DFT results

formula, case, theory, remark, result
polar Pca2₁ phase of ZrO2 with 6.25 cat.% Tm and compensating vacancies on 1.56% of O sites, "stress-free, one Zr30Tm2O63 SQS, homogeneous ferroelectric reversal, oxygen shifting across the cation planes via the Pbcm phase", r2SCAN+rVV10, 4f levels left out, cell volume per cation at the saddle point 33.37 Å³; calculated bandgap energy (at the transition state) 3.5 eV
a-GaZnO (Ga:Zn = 1:2), "Zn atom (bonded to 4 O; to 3 O without the defect; 2.74 Å from the defect) at interstitial H (charge -1; as a hydroxyl; nearest metals Ga at 2.4 Å, Zn at 2.4 Å, Zn at 2.5 Å, Zn at 2.6 Å and Zn at 2.7 Å)", LAK on r2SCAN geometries, "such values missed their lab check; a learned potential made the glass; metals trap two of the electrons, and in HSE06 such forms are almost never as stable as charge +1", ⁶⁷Zn quadrupolar coupling constant C_Q -28.3 MHz